Calculated properties

[DFT-PBEsol] Ag3Cu4 (I4/mmm), Cd replacing Ag (Cd_Ag) (12-fold site), 1 in 15: electronic DOS in a window of about ±0.4 eV centered on the Fermi energy = 0.287 states/eV per atom
[HISS] Mg4La2PdAu (Amm2), Ni replacing Au (Ni_Au), 1 in 4: electronic DOS in a window of about ±0.4 eV centered on the Fermi energy = 0.460 states/eV per atom
[DFT-PBEsol] Pt3Ag (I4/mmm), Mg substituting for Ag, 1 in 8: electronic DOS in a window of about ±0.4 eV centered on the Fermi energy = 1.049 states/eV per atom
[DFT-PBEsol] AgRhAl4Cu4 (P4/m): electronic DOS in a window of about ±0.4 eV centered on the Fermi energy = 0.235 states/eV per atom
[DFT-PBEsol] AlB2-type yttrium diboride (P6/mmm), Cd replacing Y (Cd_Y), 1 in 8: electronic DOS in a window of about ±0.4 eV centered on the Fermi energy = 0.278 states/eV per atom
[DFT-HSE06] beta′-Mg9Si5, Al replacing Si (Al_Si) (site 2 of 3), 1 in 10: electronic DOS in a window of about ±0.4 eV centered on the Fermi energy = 0.164 states/eV per atom
[MS-PBEl] TaMn4Ga (F-43m): electronic DOS in a window of about ±0.4 eV centered on the Fermi energy = 0.959 states/eV per atom, DOS spin polarization near E_F = 45.90 %, largest atomic spin magnetic moment = 1.043 Bohr magnetons
[rSCAN] Nb2W2Ge3Si5 (Pmm2), Bi replacing Ge (Bi_Ge) (site 2 of 3), 1 in 6: electronic DOS in a window of about ±0.4 eV centered on the Fermi energy = 0.266 states/eV per atom
[DFT-HSE06] Rh2ZnSn4 (R-3m), neutral antisite Sn on the Zn sublattice (Sn_Zn), 28-atom cell: electronic DOS in a window of about ±0.4 eV centered on the Fermi energy = 0.335 states/eV per atom
[r2SCAN+SOC] PtSeTe (P-3m1), neutral Pt vacancy (V_Pt) (next to 3 Se and 3 Te), 36-atom cell: electronic DOS in a window of about ±0.4 eV centered on the Fermi energy = 0.332 states/eV per atom
[DFT-PBEsol] Cu (Fm-3m), Be substituting for Cu, 1.85% Be: electronic DOS in a window of about ±0.4 eV centered on the Fermi energy = 0.297 states/eV per atom
[DFT (LDA)] Hf4InGaN2 (P-6m2): electronic DOS in a window of about ±0.4 eV centered on the Fermi energy = 0.335 states/eV per atom
[DFT-PBEsol] Ca4Ir (Pm-3m), Au replacing Ir (Au_Ir), 1 in 8: electronic DOS in a window of about ±0.4 eV centered on the Fermi energy = 0.661 states/eV per atom
[HSEsol] A15 Nb3Si: electronic DOS in a window of about ±0.4 eV centered on the Fermi energy = 0.875 states/eV per atom
[DFT-r2SCAN] Ge5Te6 (C2/m): electronic DOS in a window of about ±0.4 eV centered on the Fermi energy = 0.481 states/eV per atom
[DFT-PBEsol] La4PAsSb2 (P2/m), S substituting for Sb (site 2 of 2), 1 in 8: electronic DOS in a window of about ±0.4 eV centered on the Fermi energy = 0.200 states/eV per atom
[DFT-HSE06] PdNiGe (P4/nmm), Bi replacing Pd (Bi_Pd), 1 in 8: electronic DOS in a window of about ±0.4 eV centered on the Fermi energy = 0.302 states/eV per atom
[DFT-r2SCAN] Zr2TiGa2 (C2/m), Sc replacing Ti (Sc_Ti), 1 in 7: electronic DOS in a window of about ±0.4 eV centered on the Fermi energy = 0.834 states/eV per atom
[mBEEF] Ti2Ir2In (P4/mbm): electronic DOS in a window of about ±0.4 eV centered on the Fermi energy = 0.621 states/eV per atom
[DFT-PBEsol] TiNi5 (F-43m): electronic DOS in a window of about ±0.4 eV centered on the Fermi energy = 1.326 states/eV per atom, modulus of rigidity (Hill average) = 108.3 GPa, Young's modulus E in the Hill approximation = 278.5 GPa, elastic tensor component C11 = 342.5 GPa, elastic tensor component C12 = 153.8 GPa, elastic tensor component C44 = 118.8 GPa
[rev-vdW-DF2] Nb3AlC2N2 (P3m1), neutral N vacancy (V_N) (next to 3 Al and 1 Nb), 32-atom cell: electronic DOS in a window of about ±0.4 eV centered on the Fermi energy = 0.505 states/eV per atom
[HSE06+D3(BJ)] SnW2MoS8 (Pmm2), Sb replacing W (Sb_W) (site 1 of 2), 1 in 4: electronic DOS in a window of about ±0.4 eV centered on the Fermi energy = 0.199 states/eV per atom
[DFT-r2SCAN] Pd3Ni5Ge4 (Pm), Cu replacing Pd (Cu_Pd) (site 1 of 3), 1 in 6: electronic DOS in a window of about ±0.4 eV centered on the Fermi energy = 0.468 states/eV per atom
[WC] SrAsP2 (Cm): electronic DOS in a window of about ±0.4 eV centered on the Fermi energy = 0.087 states/eV per atom